- cubic C2N4Si (space group Pn-3m), under biaxial strain of +2% in the (001) plane: mBJ (remark: doubtful) hole mass (harmonic mean over directions) 1.137 m_e